Computed values

LaIrAl (Pnma, No. 62), Al_La^{×}, 24-atom cell, from the pure elements by PET-OMat-S (machine-learned potential) → defect formation energy 1.08 eV
Ta3Si2 (P4/mbm, No. 127), V_Ta^{×} (6-fold site), 30-atom cell, Si-rich by AM05 (remark: doubtful: it includes the strain energy of another functional's geometry) → defect formation energy 1.23 eV
Ti3TaMo8 (Immm, No. 71), Fe_Mo (next to 4 Mo, 1 Ta and 3 Ti), 1 in 24 by r²SCAN+rVV10 → density of states within about 0.4 eV of the Fermi level 0.669 states/eV per atom
(110)-oriented NaAuC2 surface (P4/mmm, No. 123), 5.3 Å film by DFT (r2SCAN) → theoretical smallest direct gap 2.242 eV
V4CrMn (P4/mmm, No. 123), Cr_V^{×} (next to 4 Cr, 1 Mn and 9 V), 24-atom cell, from the pure elements by MACE-MPA-0 (machine-learned potential) → defect formation energy 0.14 eV
Ti3Co3Pt2Al2 (C2/m, No. 12) by DFT (r2SCAN) → net moment 0.44 μB per atom
U4Re7Si6 (Im-3m, No. 229), Si_i^{×}, 34-atom cell by DFT-PBEsol → density of states within about 0.4 eV of the Fermi level 0.896 states/eV per atom
Y2HfRh2 (P4/mbm, No. 127) by DFT (r2SCAN) → energy of formation -0.72 eV per atom
(100)-oriented VCo3Ni4 surface (I4/mmm, No. 139), 5.2 Å film by DFT (r2SCAN) (remark: doubtful: the cells may be in different spin or electronic states, so their differences needn't come from the stated change) → density of states within about 0.2 eV of the Fermi level 1.017 states/eV per atom, spin polarisation near the Fermi level -32.80 %
Ba2LaRuO6 (P-1, No. 2), Y_Ba, 1 in 6 by hybrid DFT (HSE06) (remark: not the ground state; doubtful: differences from other cells or methods may come from unequal k-meshes, smearings or other settings) → largest spin moment on one atom 1.875 μB
iron monostannide, thin (10-11)-oriented layer, about 8 Å thick, with Pb for the outermost Sn by hybrid DFT (HSE06) → net moment 1.36 μB per atom
gamma-TiAl (P4/mmm), Gd substituting for Ti, 1 in 16 by DFT (r2SCAN) (remark: doubtful) → substitution energy 1.02 eV
La2Y4Sn3O2 (I4/mmm, No. 139) by MS1 → density of states within about 0.4 eV of the Fermi level 0.523 states/eV per atom
ordered W0.25Mo0.75S1.75Se0.25 (Cm, No. 8) by r²SCAN+D3(BJ) → lattice constant a 25.50 Å, lattice constant b 3.185 Å, lattice constant c 5.515 Å
SrAgAl6 (P4/mmm, No. 123), Cu_Ag, 1 in 4 by DFT-PBEsol → substitution energy -0.32 eV
Ta2MoN3 (P-62m) by DFT (LDA) → density of states within about 0.4 eV of the Fermi level 0.561 states/eV per atom